DFT results

Fe–Cd pair (neutral atoms, isolated), lowest potential curve found, separated-atom asymptote set to zero by scalar-relativistic ωB97M-V (remark: not checked against measurements) => two-body interaction energy at 2.2 Å separation 1.138 eV, two-body interaction energy at 2.4 Å separation 0.518 eV, two-body interaction energy at 2.6 Å separation 0.241 eV